First-principles data

1. amorphous Si3N4 with 4.3 NH2 and 4.3 NH per nm², reaction N-H* + MoCl5 → N-MoCl4* + HCl at a full inhibitor layer of benzenethiol (bound by PhSH + NH2* → C6H5S* + NH3; 3.4 per nm²), less one molecule per cell,, 1.16 nm² cell: r2SCAN+rVV10 (remark: not checked against measurements; from a constrained structure, not a true saddle; its edge-sharing tetrahedra may be unusually reactive; one patch of a glass that a learned potential made; the slab has a lower form) transition-state energy (relative to the separated reactants) -0.83 eV, activation barrier (from the adsorbed state) 0.44 eV, shift of the transition-state energy by the inhibitor (inhibited less uninhibited surface, each at its best site) 0.16 eV
2. short-circuited Zr/wz-Al₀.₆₇Sc₀.₃₃N/Zr heterostructure with all layers (0001)-oriented, 8 cation layers thick, ordered alloy with zigzag minority-cation chains, hcp Zr strained to match the film, single domain: PBEsol in Quantum ESPRESSO on r2SCAN+rVV10 geometries (remark: the same calculation in HSE06 missed its lab check; an interface reacted; a band edge may be pinned at the Fermi level) electron barrier (interface that the polarization points away from) 0.17 eV, electron barrier (interface that the polarization points toward) 0.23 eV, hole barrier (interface that the polarization points away from) 2.59 eV, hole barrier (interface that the polarization points toward) 2.53 eV
3. bare monoclinic HfO2(-111), surface Hf atom (bonded to 6 O, and to F of the adsorbate; 1.4 Å below the adsorbate-free surface's top heavy atom; one of 2 alike) beside reacted WF6 (split into F5W (on Hf and O) and F (on Hf)), coverage 0.76 per nm²: r2SCAN+rVV10 (remark: other products may be lower) shortest bond length Hf-O 2.07 Å, longest bond length Hf-O 2.20 Å, bond length Hf-F (to the adsorbate) 2.20 Å
4. a single Cu adatom on Cu(111) under 3% of biaxial tension: transition-state theory on RPBE with r2SCAN+rVV10's prefactor (remark: not checked against measurements; only a scale, as the barrier is under 3 kT) rate per path of hopping in the easiest direction (25 °C) 2.1e+11 s⁻¹, rate per path of hopping in the easiest direction (100 °C) 3.3e+11 s⁻¹, rate per path of hopping in the easiest direction (250 °C) 5.6e+11 s⁻¹, rate per path of hopping in the easiest direction (400 °C) 7.5e+11 s⁻¹
5. amorphous Al₂O₃ film surface with an areal OH density of 7.2/nm², reaction [C4H12NSi]* + Mo(C6H6)2 → [C4H12NSi]Mo(C6H6)* + C6H6 at a full inhibitor layer of bis(dimethylamino)dimethylsilane (bound by SiMe2(NMe2)2 + H* → SiC4H12N* + C2H7N; 1.8 per nm²), less one molecule per cell,, 1.11 nm² surface unit cell: r2SCAN+rVV10 (remark: an unconfirmed saddle; one patch of a glass that a learned potential made; the slab has a lower form) Bader charge of the reacting N atom at the transition state -1.42 e, Bader charge of the reacting Mo atom at the transition state 1.22 e
6. ZnO, Au_Zn defect: G0W0 from r2SCAN + r2SCAN relaxation energies (remark: spin-orbit coupling matters here, and is left out; less sure for a partly filled d or f shell; the host's gap may be too narrow; not converged with the cell's size; not checked against measurements) transition level above valence band (0/-1) 1.76 eV; vs observed: ZnO (P63mc): defect level above the valence band 0.45 eV (for Au, acceptor, photoluminescence)
7. In-Ga-Zn oxide (amorphous, 2:2:1 metal atomic ratio), 98 O atoms, quenched, defect-free, sample ID 4: r2SCAN with semicore states (remark: such values missed their lab check; a learned potential made the glass) mean size of the quadrupole coupling C_Q of ¹⁷O (over all) 4.06 MHz, mean size of the quadrupole coupling C_Q of ¹⁷O (over the 61 bonded to 3 metals) 4.80 MHz, mean size of the quadrupole coupling C_Q of ¹⁷O (over the 37 bonded to 4 metals) 2.82 MHz
8. tetragonal (P42/nmc) Hf0.5Zr0.5O2 with Ga on 12.5% of the cation sites and Nb on 12.5% of the cation sites, stress-free, one quasi-random Hf12Zr12Ga4Nb4O64 cell: r2SCAN+rVV10 (remark: the tetragonal cell is distorted, and is tetragonal only on average) mean Bader charge of Ga 2.01 e, mean Bader charge of Hf 2.73 e, mean Bader charge of Zr 2.69 e, mean Bader charge of Nb 2.87 e, mean Bader charge of O -1.32 e
9. hydroxylated monoclinic ZrO₂(1̄11) with 4.5 μ-OH per nm², after adsorbing 4.5 HCl/nm², surface unit cell of 1.33 nm²: HSE06//r2SCAN+rVV10 (remark: a rebuilt layer, which a real surface needn't reach) highest occupied level of the slab (relative to vacuum) -8.30 eV, lowest unoccupied level of the slab (relative to vacuum) -3.44 eV
10. BaSi2 (P6/mmm), r2SCAN structure: r2SCAN + SOC + Boltzmann transport with a constant mean free path (remark: the same calculation in r2SCAN missed its lab check; the lattice has imaginary phonons at 295 K in one or more functionals; so anisotropic that a polycrystal's value can lie far from the mean) apparent carrier density from the size of the mean Hall coefficient at 295 K 12.2 ×10²² cm⁻³, Hall mobility at 295 K per nm of mean free path 0.414 cm²/(V s)
11. subsurface interstitial H under the Nb(110) surface, 1.6 H atoms/nm², most stable site up to 2.15 Å deep: rev-vdW-DF2 (remark: this method missed its lab check on pure metals) absorption energy (H taken from gaseous ½ H2, negative if exothermic) -0.22 eV, energy relative to H on the surface 0.69 eV
12. vacancy on an O site in an W(110)/a-Al₂O₃/W(110) stack enriched by 6.2 O atoms per square nanometre, within the amorphous Al₂O₃ layer, d = 5.4 Å from the electrode's outermost plane, interface 1, 4 Al neighbours, 8.8×10¹³ cm^-2: LAK (remark: one site in one model; includes a wider rearrangement of the stack; a lone defect's would differ; not checked against measurements) formation energy at the electrode's Fermi level (against O2 molecules) 4.64 eV, scavenging energy to move this site's O into the electrode (negative if favourable) (between the electrode's inner atoms) 5.43 eV, energy to move this site's O to the nearer interface (negative if favourable) 0.34 eV